Computed values

At the r²SCAN+rVV10 level, the (0 0 1) surface of tetragonal HfZnMgS4 [P4_122, tetragonal] shows an ionization potential of 6.23 eV.
At the r2SCAN meta-GGA level, monoclinic Mo9Hf3N16 [P2/m, monoclinic] (remark: the magnetic order is undecided) shows a largest atomic moment of 0.52 μB, a magnetisation of 0.04 T and a size of the spin polarisation at Fermi level of 77 %.
At the r²SCAN+rVV10 level, triclinic MoAs23Te12Se24 [P1, triclinic] (remark: the magnetic order is undecided) shows a magnetic moment of 0.05 μB/atom.
At the RPBE level, CsPt5Ga8 [P4/mmm] (remark: on (001)) shows a potential of zero charge in RPBE of -2.28 V and a double layer's capacitance in RPBE of 12.5 μF/cm².
At the r²SCAN+rVV10 level, orthorhombic Th2MnN3 [Immm, orthorhombic] shows a volume of 14.3 Å³/atom.
According to r2SCAN meta-GGA, monoclinic Pd11CuGdCa3O16 [Cm, monoclinic] (remark: the magnetic order is undecided) has a magnetic moment of 0.22 μB/atom.
At the r²SCAN+rVV10 level, the (001) surface of Os5Ga2Si6 [I4122] shows a surface energy of 2.61 J/m2.
According to r²SCAN+rVV10, the (0 0 1) surface of monoclinic lithium dichromate (Li2Cr2O7) [C2/m, monoclinic] has a semilocal ionisation energy of 8.44 eV and a semilocal electron affinity of 5.91 eV.
At the r²SCAN+rVV10 level, In3Nb2O4 [P-3m1] shows a formation energy of -1.84 eV/atom.
At the r2SCAN meta-GGA level, monoclinic GaZnLuO4 [P2/m, monoclinic] shows a computed least direct gap of 2.83 eV.
According to HSE06 hybrid DFT, tetragonal ScLu4N5 [I4/m, tetragonal] has a computed least direct gap of 1.63 eV and a computed band gap with spin-orbit coupling of 0.83 eV.
At the r²SCAN+rVV10 level, monoclinic CdSiTe3 [C2/m, monoclinic] (non-spin-polarized) shows a formation energy of -0.21 eV/atom.